DFT results

We ran PET-OMat-S (machine-learned potential) on the point defect Pt_Al (next to 6 Al and 8 Ru) in Al3Ru2 (I4/mmm) (1/15 substitution) and found that its ΔE_sub is 1.77 eV.
We ran r²SCAN on Co substituting for Cu (next to 8 Cu and 4 Pt) in Pt2AuCu5 (I4/mmm) (1 in 20) (remark: doubtful) and found that its ΔE_sub is 0.45 eV.
When the point defect Zn_Cu (site 2 of 2) in CuSrBa (P1) (1/12 substitution) is calculated with PET-OMat-S (machine-learned potential), the ΔE_sub is -0.18 eV.
We ran HSE on the point defect Rh_Sc in thortveitite (Sc2Si2O7) (C2/m) (1/8 substitution) (remark: doubtful: it includes the strain energy of another functional's geometry) and found that its ΔE_sub is 8.21 eV.
We ran BEEF-vdW on the point defect In_Tl in Tl2CaO4 (Cmcm) (1/12 substitution) (remark: doubtful: it includes the strain energy of another functional's geometry) and found that its ΔE_sub is -2.29 eV.
We ran r²SCAN on the point defect Se_Sb in ordered Ga0.5Al1.5NSb (Cmm2) (1/8 substitution) and found that its ΔE_sub is -1.06 eV.
We ran GGA-PBEsol on the point defect Zr_Sc in Ga2AgAu2Sc (P-3m1) (1/6 substitution) and found that its ΔE_sub is 0.48 eV.
We ran rMS-RPBEl on the point defect Sb_Sn (next to 3 Ge and 1 Sn) in Sn3Ge5Si4 (Cm) (1/9 substitution) (remark: doubtful: it includes the strain energy of another functional's geometry) and found that its ΔE_sub is 0.33 eV.